Simulation summary

r²SCAN run on orthorhombic κ-Ga2O3 finished: elastic stiffness C11 = 339 GPa, elastic stiffness C12 = 166 GPa, elastic stiffness C13 = 138 GPa, elastic stiffness C22 = 296 GPa, elastic stiffness C23 = 137 GPa, elastic stiffness C33 = 301 GPa
r2SCAN+rVV10 shifted to the HSE06 gap run on C11H9F2N3O in P-1 finished: refractive index at 589 nm in a direction 39° from the b axis = 1.54, n(589 nm) at 9° from the a axis = 1.80, refractive index n for 589 nm light polarised at 15° to the c axis = 1.90
r²SCAN run on La2RhGe3 in P6/mmm finished: partial DOS of La 5d states at EF per eV and La atom = 0.59, partial DOS of La 4f states at EF per eV and La atom = 0.088, partial DOS of Rh 4d states at EF per eV and Rh atom = 0.51, partial DOS of Ge 4s states at EF per eV and Ge atom = 0.006, partial DOS of Ge 4p states at EF per eV and Ge atom = 0.30
r²SCAN run on Be2 Nb2 Pt1 in P4/mbm finished: calculated energy band gap = 0.00 eV